Computed values

formula	symmetry	case	theory	result
cubic Pb2HfTiO6	#225	-	LDA	mean electron mass 0.75 m_e
tetragonal Al3InN4	#139	-	PET-OMAD-S (machine-learned potential)	shear modulus (Hill average) 154.6 GPa; Young's modulus (Hill average) 379.0 GPa; elastic constant C11 356.0 GPa; elastic constant C12 160.0 GPa; elastic constant C13 161.0 GPa; elastic constant C33 398.5 GPa
cubic Al3ScN4	#215	uniaxial [110] strain of +1.6%, laterally clamped	PBEsol	calculated smallest direct gap 3.492 eV
GeSi2C3	P63mc	on the lattice of SnSi2C3	PBEsol	bulk modulus 128 GPa